Calculated properties

ClF3 adsorbed on θ-TaN(0001), with a full layer of NH in the places of the next N, coverage 1.12 per nm², reacted: split into F2Cl (unbound) and HF (with H from the surface, unbound), 1 Cl-F bond opened by r2SCAN+rVV10 (remark: an idealized termination) => shortest bond from adsorbate F to surface H 0.99 Å, shortest hydrogen bond (N-H···F, from the surface's H to the acceptor) 1.82 Å